- HfN (space group Fm-3m), interstitial Na: optB86b-vdW on r2SCAN geometries (remark: not checked against measurements) Na defect formation energy (reference: elemental bulk Na) 9.66 eV
- phosphosilicate glass with one P to eight Si (modelled as Si32P4O74), one CO2 molecule, at one cell's lowest site, centred 2.78 Å from the nearest atom of the undisturbed glass, closest contact C to O 2.82 Å: r2SCAN+rVV10 (remark: not checked against measurements; the glass is a bond-switching model) E_sol (vs. free gas, < 0 if bound) -0.49 eV, zero-point energy correction to the solution energy 0.02 eV
- Ru (space group #194), substitutional W dopant: r²SCAN (remark: not checked against measurements) W defect formation energy (reference: elemental bulk W) -0.25 eV
- hydrogenated amorphous silicon carbonitride (SiCN:H) with 39% H (modelled as Si36N22C28H54), one Xe atom, at one cell's lowest site, centred 2.69 Å from the nearest atom of the undisturbed glass, closest contact Xe to H 2.78 Å: PBE0-D3(BJ) on r2SCAN+rVV10 geometries (remark: not checked against measurements; the glass is a bond-switching model) E_sol (vs. free gas, < 0 if bound) -0.30 eV
- excess Mg atom in non-crystalline Si₂N₂O, charge +2, Fermi level at mid-gap, mean over cells' lowest sites: r²SCAN (remark: not checked against measurements; a learned potential made the glass; the guest binds to a flaw of the glass in some cells) solution energy with respect to elemental bulk Mg -0.02 eV, solution energy referenced to the isolated Mg atom -1.73 eV
- B₂Zr (space group #191), Cu on the B site: r²SCAN (remark: not checked against measurements; may not be converged with the cell's size) Cu impurity formation energy, referenced to bulk Cu and bulk B 2.38 eV
- HfSiO₄ (amorphous), one N2 molecule, at one cell's lowest site, centred 2.97 Å from the nearest atom of the undisturbed glass, closest contact N to O 2.84 Å: PBE0-D3(BJ) on r2SCAN+rVV10 geometries (remark: not checked against measurements; a learned potential made the glass) E_sol (vs. free gas, < 0 if bound) -0.31 eV
- Ta (space group #229), Ru interstitial: optB86b-vdW on r2SCAN geometries (remark: not checked against measurements) Ru defect formation energy (reference: elemental bulk Ru) 3.31 eV
- one Zn atom incorporated in the a-SiC:H network with 42% H, charge +2, Fermi level at mid-gap, mean over cells' lowest sites: PBEsol on r2SCAN geometries (remark: not checked against measurements; the glass is a bond-switching model; charge or spin leaves the guest in some cells) solution energy with respect to elemental bulk Zn 3.96 eV, solution energy referenced to the isolated Zn atom 2.37 eV
- Rh (space group #225), B interstitial, most stable site, B next to 6 Rh, B taken from B2H6 with release of H2: RPBE on rescaled r2SCAN geometries (remark: the same calculation in r2SCAN missed its lab check on heats of solution) E_sol (no ZPE) -0.21 eV, dissolution energy with r2SCAN zero-point correction -0.52 eV
- Re (space group #194), substitutional Ru dopant: RPBE on r2SCAN geometries (remark: not checked against measurements) Ru defect formation energy (reference: elemental bulk Ru) -0.20 eV
- densified amorphous SiO2, one Ne atom, at one cell's lowest site, centred 3.02 Å from the nearest atom of the undisturbed glass, closest contacts Ne to O 3.03 Å and Ne to O 3.05 Å: PBE0-D3(BJ) on r2SCAN+rVV10 geometries (remark: not checked against measurements; the glass is a bond-switching model) E_sol (vs. free gas, < 0 if bound) -0.10 eV
- Si₃Ti₅ (space group #193), Na interstitial: PBEsol on r2SCAN geometries (remark: not checked against measurements) Na defect formation energy (reference: elemental bulk Na) 3.65 eV
- a-SiN:H ([H] = 20 at.%, cell composition Si₄₄N₆₂H₂₆), one H2O molecule, at one cell's lowest site, centred 2.05 Å from the nearest atom of the undisturbed glass, closest contact H to N 1.86 Å: PBE0-D3(BJ) on r2SCAN+rVV10 geometries (remark: not checked against measurements; the glass is a bond-switching model; for the intact gas, which may also react with the glass) E_sol (vs. free gas, < 0 if bound) -0.77 eV
- NTi (space group #225), one F atom captured by the Ti monovacancy, F next to 3 Ti and 4 N, including the vacancy's formation, F taken from HF with release of H2, removed Ti referred to the pure element: RPBE on rescaled r2SCAN geometries (remark: not checked against measurements) E_sol (no ZPE) 6.45 eV, dissolution energy with r2SCAN zero-point correction 6.42 eV
- interstitial Ni atom in amorphous hydrogenated silicon carbonitride, a-SiCN:H, containing 39 at.% H, charge +2, Fermi level at mid-gap, mean over cells' lowest sites: HSE06 on r2SCAN geometries (remark: not checked against measurements; the glass is a bond-switching model; the glass settled further in some cells) solution energy referenced to the isolated Ni atom -0.17 eV